DFT results

| Formula | Case | Method | Remark | Free surface segregation energy E_seg (bulk Ir substitutional reference, as-cleaved solute site, exothermic negative) [eV] |
|---|---|---|---|---|
| O at the Σ5 (310)[001] symmetric tilt grain boundary in fcc Ir | one solute atom per 0.94 nm² | r²SCAN | not checked against measurements | -3.38 |